First-principles data

Measurements on Si (adamantine, Fd-3m) find a band gap of 1.12 eV (300 K).
Q: What does DFT (r2SCAN) give for type-II clathrate silicon?
A: The theoretical band gap is 1.51 eV.

Q: What does DFT (r2SCAN) give for trigonal Cu3SeS2 (space group P-3m1)?
A: The root-mean-square Fermi velocity is 4.96 10⁵ m/s, the plasma frequency along a is 3.91 eV, the plasma frequency along b is 3.91 eV and the plasma frequency along c is 1.23 eV.